DFT results

dimerized Si(100)-(2×1), θ(H) = 1 ML, one H on every dimer atom, reaction Si-H* + HfCp(NMe2)3 → Si-Hf(C5H5)(NMe2)2* + HNMe2 (ligand exchange on a hydrogen-ended surface), 1.18 nm² cell / RPBE//r2SCAN+rVV10 (remark: not checked against measurements) / adsorption energy before reaction (negative if bound): 0.52 eV / reaction energy (from the separated reactants to the separated products): 0.79 eV / reaction energy (from the separated reactants to the separated products, at the best site found): 0.70 eV / reaction energy (from the separated reactants to the adsorbed products, before desorption): 1.46 eV / desorption energy of the gaseous product: -0.67 eV
SiO2 (amorphous, OH coverage 4.1 nm⁻²), reaction O-H* + SiH(NMe2)3 → O-Si(NMe2)3* + H2 (first ligand exchange), 1.45 nm² cell / RPBE//r2SCAN+rVV10 (remark: not checked against measurements; one patch of a glass that a learned potential made) / adsorption energy before reaction (negative if bound): 0.17 eV / reaction energy (from the separated reactants to the separated products): -0.51 eV / reaction energy (from the separated reactants to the separated products, at the best site found): -0.81 eV / reaction energy (from the separated reactants to the adsorbed products, before desorption): -0.01 eV